According to transition-state theory on rev-vdW-DF2//r2SCAN+rVV10, the etch step (*O)Si(OH)3 + H2O(g) → *OH + Si(OH)4(g) (H2O breaking the last Si-O back bond; once the site has reacted with 2 H2O) on α-cristobalite SiO2(101) with 4.9 NH2 per nm² (1.63 nm² cell) (remark: r2SCAN+rVV10 missed its lab check on barriers; a lower path may exist; the surface is metastable, as it has a lower form) has a log₁₀[r(1 Torr, 25 °C)/s⁻¹] for reaction from the gas phase (r per free site) of -16.2, a log₁₀[r(1 Torr, 250 °C)/s⁻¹] for reaction from the gas phase (r per free site) of -8.9, a log₁₀[r(1 Torr, 600 °C)/s⁻¹] for reaction from the gas phase (r per free site) of -4.9, a log10 of the rate constant in s⁻¹ for passage from the adsorbed state through the TS at 25 °C of -14.3, a log10 of the rate constant in s⁻¹ for passage from the adsorbed state through the TS at 250 °C of -2.9 and a log10 of the rate constant in s⁻¹ for passage from the adsorbed state through the TS at 600 °C of 3.2.